DFT results

| Formula | System | Method | Remark | Result |
|---|---|---|---|---|
| amorphous gallium-zinc oxide (1:1 Ga:Zn) | Ga atom (neighbours O at 1.80, 1.83 and 1.84 Å; nearest metal Ga at 2.60 Å; 1.94 Å from the defect) at an O vacancy (charge +1; the missing O was bonded to 3 Ga; nearest metals Ga at 1.6 Å, Ga at 1.9 Å, Ga at 2.7 Å, Zn at 3.2 Å and Zn at 3.2 Å) | r2SCAN meta-GGA | a learned potential made the glass; this form is never the stable one in HSE06 | net s spin on the atom (in its PAW sphere) 0.038 electrons; net p spin on the atom (in its PAW sphere) 0.080 electrons; net d spin on the atom (in its PAW sphere) 0.017 electrons |
| glassy InGaZnO₄ | In atom (neighbours O at 2.06, 2.08, 2.15 and 2.27 Å; nearest metal Ga at 3.08 Å; 1.99 Å from the defect) with the most spin in its sphere at an O vacancy (charge +1; the missing O was bonded to 2 In, 1 Ga and 1 Zn; nearest metals In at 2.0 Å, Zn at 2.2 Å, Ga at 2.3 Å, In at 2.8 Å and Zn at 3.2 Å) | LAK on r2SCAN geometries | a learned potential made the glass; it may ionize in a larger cell; this form is never the stable one in HSE06 | net s spin on the atom (in its PAW sphere) 0.105 electrons; net p spin on the atom (in its PAW sphere) 0.073 electrons; net d spin on the atom (in its PAW sphere) 0.003 electrons |
| amorphous oxide with a metal composition of In:Ga:Zn = 3:1:2 | O atom (neighbours Ga at 1.86 Å (which has 4 O), Zn at 2.06 Å (4 O), In at 2.12 Å (3 O), In at 2.38 Å (6 O); 4.01 Å from the defect) at an O vacancy holding one H (charge 0; as H on metal; the missing O was bonded to 3 In; nearest metals In at 2.0 Å, In at 2.2 Å, In at 2.4 Å, Zn at 3.4 Å and Zn at 3.5 Å) | LAK on r2SCAN geometries | a learned potential made the glass; it may ionize in a larger cell; this form is never the stable one in HSE06 | net s spin on the atom (in its PAW sphere) 0.011 electrons; net p spin on the atom (in its PAW sphere) 0.057 electrons |
| amorphous oxide with a metal composition of In:Ga:Zn = 2:1:3 | In atom (neighbours O at 2.12, 2.12, 2.25, 2.27, 2.30 and 2.31 Å; nearest metal Zn at 3.10 Å; 5.13 Å from the defect) at an O vacancy (charge +1; the missing O was bonded to 1 In, 1 Ga and 1 Zn; nearest metals Ga at 2.0 Å, Zn at 2.2 Å, In at 2.3 Å, In at 2.9 Å and Zn at 3.2 Å) | LAK on r2SCAN geometries | a learned potential made the glass; this form is never the stable one in HSE06 | net s spin on the atom (in its PAW sphere) 0.004 electrons; net p spin on the atom (in its PAW sphere) 0.001 electrons; net d spin on the atom (in its PAW sphere) 0.001 electrons |